Within harmonic transition-state theory on r2SCAN+rVV10//rev-vdW-DF2, the reaction Ru(PhEt)(chd)* + O* → Ru(PhEt)* + cyclo[CH(O)CH2CH2CHCHCH]* on Ru(10-11) (PhEt: ethylbenzene, chd: 1,3-cyclohexadiene) (remark: the same calculation in rev-vdW-DF2 missed its lab check on barriers; an adsorbed state has a lower form, perhaps behind a barrier; a lower path, on which other bonds change too, may exist; the path's real top is probably higher; only an estimate, as no saddle converged) is found to have a log10 of the forward rate constant in s⁻¹ (200 °C, per site at unit coverages) of -33.5, a log10 of the forward rate constant in s⁻¹ (300 °C, per site at unit coverages) of -25.2 and a log10 of the forward rate constant in s⁻¹ (400 °C, per site at unit coverages) of -19.4.